First-principles data

## CaAlGaB2O7 [R3c, #161]
r²SCAN results
energy of mixing from CaAl2B2O7 and CaGa2B2O7 in the R-3c structure: -1.167 meV/atom

## Ca2AlGa3B4O14 [R3, #146]
PBEsol results
energy of mixing from CaAl2B2O7 and CaGa2B2O7 in the R-3c structure: -0.627 meV/atom